First-principles data

* Fe2Pt2NiAuCu2 (P-4m2), 1 + 1 superlattice: r²SCAN ρ 13.72 g cm⁻³, average nearest-neighbor distance 2.599 Å, a-axis length 3.864 Å, c-axis lattice parameter 7.171 Å, mean nearest-neighbour (NN) distance of gold for a coordination number of 12 2.709 Å, mean nearest-neighbour (NN) distance of nickel for a coordination number of 12 2.627 Å
* AgCu$_2$ (#63): r²SCAN ρ 9.656 g cm⁻³, average nearest-neighbor distance 2.591 Å, a-axis length 3.671 Å, length of lattice vector b 11.49 Å, c-axis lattice parameter 3.831 Å, mean nearest-neighbour (NN) distance of silver for a coordination number of 12 2.689 Å